{"compound": "IrSiSe", "space_group": "P21/c", "system": "(100) surface, ending in Se over Ir", "method": "DFT-r2SCAN", "Δz of surface Se (positive away from the slab center) [angstrom]": 0.08}